First-principles data

r²SCAN+rVV10 predicts that ditellurium bromide (Pnma) has a calculated smallest direct gap of 0.56 eV and a calculated E_g^SOC of 0.45 eV. Experimentally, Te2Br (phase not stated) has an optical gap of 0.6 eV (powder, diffuse reflectance).

HSE06 predicts that CsBeCrSe3 (Cmcm) has a calculated band gap of 1.70 eV.

r2SCAN gives Mg2Sc3VS8 (R-3m) a ⟨q_Bader⟩(Mg) of 1.68 e, a ⟨q_Bader⟩(Sc) of 1.90 e, a ⟨q_Bader⟩(V) of 1.60 e and a ⟨q_Bader⟩(S) of -1.33 e.

r2SCAN predicts that Zr4ZnGa (I422) has a CIE 1976 lightness of 81, an a* coordinate in CIELAB color space of -3, a b* coordinate in CIELAB colour space of -1 and a metric chroma C*_ab of 3.

r2SCAN predicts that BaPd3Au9 (C2/m) has a V/N of 19.0 Å^3/atom.

r²SCAN+rVV10 predicts that La5ScSe6 (C2/m) has a volume-normalised absorption cross-section of a small spherical particle in water over 400–700 nm of 33 μm²/μm³ and a volume-normalised absorption cross-section of a small spherical particle in water over 700–1350 nm of 18 μm²/μm³.

r²SCAN+rVV10 predicts that Sr2RhSi (R3m) has a shear modulus of elasticity of 9.2 GPa, a Young's modulus of elasticity of 25.3 GPa, a negative ratio of transverse to axial strain of 0.37, a volumetric mass density of 4.08 g cm⁻³, a bulk modulus B of 30.5 GPa and a universal anisotropy of 4.2.

r2SCAN gives Mg5PdAu6 (Immm) a ⟨q_Bader⟩(Mg) of 1.63 e, a ⟨q_Bader⟩(Pd) of -0.27 e and a ⟨q_Bader⟩(Au) of -1.31 e.

r²SCAN + spin-orbit coupling gives TlGaAl2Cl8 (P-3m1) a valence-band spin splitting of 0.00 meV, a coefficient α of the SOC-induced valence-band spin splitting of 0.00 eV Å, a conduction band spin-splitting energy of 0.00 meV and a spin-splitting coefficient α for conduction electrons of 0.00 eV Å.

r2SCAN predicts that Ti3RuSe6 (R-3) has a ⟨q_Bader⟩(Ti) of 1.62 e, a ⟨q_Bader⟩(Ru) of 0.40 e and a ⟨q_Bader⟩(Se) of -0.88 e.

r2SCAN gives Pd5CdAl4 (P4/mmm) an interband contribution to ε_2 at 3 eV of 6.9 and an interband contribution to ε_2 at 5 eV of 5.3.

r²SCAN+rVV10 gives ZrBi2 (Pnnm) a worst-axis ρ_0λ of 131 ×10⁻¹⁶ Ω m².

r2SCAN predicts that Pb3Zr2TiO9 (Cm) has a stiffness matrix element C11 of 198 GPa, a stiffness matrix element C12 of 75.7 GPa, a stiffness matrix element C13 of 112 GPa, a stiffness matrix element C22 of 242 GPa, a stiffness matrix element C23 of 99.6 GPa and a stiffness matrix element C33 of 130 GPa.

r2SCAN predicts that Y12Ni6Pd (Im-3) has a number of electrons in occupied 4d states per Y atom of 2.1, an Y 4d-band center vs. E_F (occupied states) of -1.54 eV, a number of electrons in occupied 3d states per Ni atom of 8.9, a Ni 3d-band center vs. E_F (occupied states) of -2.01 eV, a number of electrons in occupied 4d states per Pd atom of 9.4 and a Pd 4d-band center vs. E_F (occupied states) of -2.66 eV.

r2SCAN predicts that Ca3Rh2In3 (P-62m) has a V_zz at the Ca nucleus of 2.51 ×10²¹ V/m², a Ca-site field-gradient asymmetry parameter of 0.38, a magnitude of e²qQ/h at the Ca site of 2.47 MHz, a highest zero-field quadrupole resonance frequency of the Ca nuclei of 0.522 MHz, a V_zz at the Rh nucleus of 4.22 ×10²¹ V/m² and a Rh-site field-gradient asymmetry parameter of 0.00.

r2SCAN predicts that TlV3O6(SeO3)2 (P6_3) has a DOS effective mass m_d* of the conduction band of 15 m_e, an effective density of states for electrons at T = 300 K of 1.5e+21 cm^-3, an energy separation to the next conduction band of 0.00 eV, an effective mass (holes) of 4.1 m_e, a hole DOS effective mass of 13 m_e and a N_v at 300 K of 1.1e+21 cm^-3.